DFT results

With LDA, we obtain for Fe2Ni9As (space group P4/mmm) a N(E) within ~0.4 eV of EF of 0.914 states/eV per atom, a spin polarisation in the vicinity of the Fermi level of -43.97 % and a maximum atom-resolved spin moment of 2.837 μ_B.
With PBEsol, we obtain for CrPt12Zn3 (space group P4/mmm) a N(E) within ~0.4 eV of EF of 0.812 states/eV per atom, a spin polarisation in the vicinity of the Fermi level of 16.38 % and a maximum atom-resolved spin moment of 2.191 μ_B.
With HSE03, we obtain for In12C2P3N (space group P1) (-1.2% biaxial strain in the (001) plane) a N(E) within ~0.4 eV of EF of 0.228 states/eV per atom.
Calculations on Ti2NbSnS8 (space group P2/m) (lattice fixed to that of Hf2NbSnS8) with BEEF-vdW yield a N(E) within ~0.4 eV of EF of 0.375 states/eV per atom.
Calculations on TiPt4S4Se6 (space group P3m1) (+6.75% [1-100]/[0001] shear strain) with r²SCAN+D3(BJ) yield a N(E) within ~0.4 eV of EF of 0.189 states/eV per atom, an elastic strain energy of 2.625 meV per atom and a shear component of the stress tensor of -0.126 GPa.
Calculations on VMnFeMg (space group P4/nmm) with r²SCAN-L (remark: doubtful) yield a N(E) within ~0.4 eV of EF of 0.858 states/eV per atom, a spin polarisation in the vicinity of the Fermi level of -25.08 % and a maximum atom-resolved spin moment of 3.286 μ_B.
Calculations on ZnHgAs2P2 (space group C2) (C2-type order, 83% pairs of dissimilar atoms) with PBEsol yield a N(E) within ~0.4 eV of EF of 0.084 states/eV per atom and a ΔE relative to the C2 ordered structure (67% unlike pairs) of 18.58 meV per atom.
With r²SCAN, we obtain for Sn3Hg3Se2Te4 (space group C2/m) (C2/m-type order, 50% pairs of dissimilar atoms) a N(E) within ~0.4 eV of EF of 0.352 states/eV per atom and a ΔE vs. Cm order of -7.168 meV per atom.
With r²SCAN+D3(BJ), we obtain for Ni3GeSe2 (space group P63/mmc) a N(E) within ~0.4 eV of EF of 0.660 states/eV per atom.
Calculations on Cu3IrCd8 (space group Pm-3m) (on the lattice of Cu3IrIn8) with HSE06 yield a N(E) within ~0.4 eV of EF of 0.352 states/eV per atom.
Calculations on CaTi2O4 (space group Cmcm) with AM05 yield a N(E) within ~0.4 eV of EF of 0.437 states/eV per atom.
With PBEsol, we obtain for Mg2Sn5S5Se2 (space group R3m) (-0.8% biaxial strain in the (10-10) plane) a N(E) within ~0.4 eV of EF of 0.076 states/eV per atom, an elastic strain energy of 0.885 meV per atom and an average in-plane normal stress (+ tensile, − compressive) of -0.797 GPa.
Calculations on orthorhombic URe2 (+3% biaxial strain parallel to (001), zero out-of-plane strain) with HSE12s yield a N(E) within ~0.4 eV of EF of 0.793 states/eV per atom.
Calculations on Nb5Sn3C (space group P63/mcm) with MS0 yield a N(E) within ~0.4 eV of EF of 0.565 states/eV per atom.
Calculations on LiNi5 (space group R32) (spin-restricted) with WC yield a N(E) within ~0.4 eV of EF of 1.948 states/eV per atom.
Calculations on Hf3SnSe7Te (space group P3m1) (+2.4% biaxial strain parallel to (0001), zero out-of-plane strain) with SG4 (remark: doubtful: the average over energy may be far from the value at the Fermi level itself, and can even change the other way) yield a N(E) within ~0.4 eV of EF of 0.153 states/eV per atom.